Calculations on the reaction O-H* + SiHCl3 → O-SiHCl2* + HCl (first ligand exchange) on amorphous SiO2 with 4.1 OH/nm² (1.45 nm² simulation cell) with r2SCAN+rVV10 (remark: one patch of a glass that a learned potential made) yield a length of the new Si-O bond in the product of 1.64 Å and a length of the new H-O bond in the product of 0.97 Å.